{"compound": "CuAl7", "space_group": "P-1", "system": "on the lattice of AgAl7", "method": "HISS", "electronic density of states near the Fermi level (within about 0.2 eV) [states/eV per atom]": 0.336}
{"compound": "LuGa3Al2", "space_group": "P-3m1", "method": "hybrid DFT (HSE06)", "electronic density of states near the Fermi level (within about 0.2 eV) [states/eV per atom]": 0.188}
{"compound": "Sc3CuRh2Ga3", "space_group": "P-62m", "method": "DFT (r2SCAN)", "electronic density of states near the Fermi level (within about 0.2 eV) [states/eV per atom]": 0.587}
{"compound": "TiNb2Mn3", "space_group": "P4/mmm", "system": "-0.5% uniaxial strain along [100]", "method": "DFT (PBEsol)", "electronic density of states near the Fermi level (within about 0.2 eV) [states/eV per atom]": 0.728, "spin polarisation near the Fermi level [%]": -10.51, "maximum spin magnetic moment on a single atom [Bohr magnetons]": 0.138, "strain-induced change in total energy [meV per atom]": 0.390, "uniaxial normal stress (compression negative) [GPa]": -1.813}
{"compound": "Sc4ZrO4", "space_group": "I4/m", "system": "on the lattice of Sc4ZrN4", "method": "OFR2", "electronic density of states near the Fermi level (within about 0.2 eV) [states/eV per atom]": 0.520}
{"compound": "MoFe3Si2", "space_group": "P4/mmm", "system": "+1.6% uniaxial strain along [001], other dimensions held", "method": "DFT (r2SCAN)", "electronic density of states near the Fermi level (within about 0.2 eV) [states/eV per atom]": 0.485, "strain-induced change in total energy [meV per atom]": 4.054, "uniaxial normal stress (compression negative) [GPa]": 6.980}
{"compound": "Sr2AuZn", "space_group": "R3m", "method": "hybrid DFT (HSE06)", "electronic density of states near the Fermi level (within about 0.2 eV) [states/eV per atom]": 0.605, "mean Fermi speed [10⁵ m/s]": 5.937}
{"compound": "VMn2Si", "space_group": "Fm-3m", "system": "at 7.5 GPa", "method": "hybrid DFT (HSE06)", "electronic density of states near the Fermi level (within about 0.2 eV) [states/eV per atom]": 0.534, "mean Fermi speed [10⁵ m/s]": 3.716}